When Na2LaBiTeS3 in #6 is calculated with GGA-PBEsol (remark: doubtful), the effective mass of electrons is 0.31 m_0. We ran r2SCAN meta-GGA on Cs2Na2TiTe4 in #21 (remark: doubtful) and found that its effective mass of electrons is 4.91 m_0. We ran optB88-vdW on AuVO3 in #8 and found that its effective mass of electrons is 1.00 m_0. We ran DFT-LDA on BaPbSe2 in #194 and found that its effective mass of electrons is 0.21 m_0. When CsAgSnCl6 in P312 is calculated with r2SCAN meta-GGA, the effective mass of electrons is 1.24 m_0. We ran AK13 on CaGa2Te4 in #111 and found that its effective mass of electrons is 0.35 m_0. We ran rVV10 on Pb2TiF8 in C2/m (remark: doubtful) and found that its effective mass of electrons is 4.53 m_0. When Cu3ScAl2O6 in #12 is calculated with r2SCAN-L, the effective mass of electrons is 0.71 m_0. We ran GGA-PBEsol on PbHgS2 in #156 and found that its effective mass of electrons is 0.15 m_0. When ScGa3Al2N6 in #115 is calculated with HLE16, the effective mass of electrons is 0.36 m_0. We ran r2SCAN meta-GGA on Cs2Na2HfSe3S in P1 and found that its effective mass of electrons is 0.49 m_0. We ran r2SCAN meta-GGA on Cs4KClI4 in Immm and found that its effective mass of electrons is 0.37 m_0. We ran HISS+SOC on HgBe2S2Se in #160 and found that its effective mass of electrons is 0.25 m_0. We ran SCAN+rVV10 on LiMgHgSb in F-43m (remark: doubtful: the gap is so narrow that the bands may be inverted) and found that its effective mass of electrons is 0.11 m_0. When Zn4P2IBr in #82 is calculated with r2SCAN meta-GGA, the effective mass of electrons is 0.20 m_0. When K4SnGeSe2Te2 in #6 is calculated with r2SCAN+rVV10, the effective mass of electrons is 0.36 m_0.